Calculated properties

formula	space group	system	method	polycrystalline shear wave velocity [km/s]	Θ_D (elastic) [K]
Ni₂FeGaN	No. 123	-	HSE06 hybrid DFT	3.188	477.9
CrPd5Cu2	I4/mmm	on the lattice of CrNi5Cu2	DFT (PBEsol)	3.570	543.7
Cd2HgZnSe4	Ima2	-	Stillinger-Weber (force field)	2.101	234.0
Ru4Co5	I4/mmm	-	DFT (PBEsol)	3.998	584.5
Ta8Ni3Pt	I4122	-	PET-OMat-S (machine-learned potential)	2.254	297.7
CoFe	P-3m1	-	DFT (PBEsol)	3.554	531.7
Li₂HgSiSSe₃	No. 1	P1 atomic arrangement with 50% mixed pairs	PET-OMat-S (machine-learned potential)	1.838	212.1
W2NiPt	Pmmm	-	r2SCAN meta-GGA	2.330	321.2
Sc₂InGaO₆	No. 146	R3 atomic arrangement with 67% mixed pairs	MACE-MPA-0 (machine-learned potential)	3.585	511.7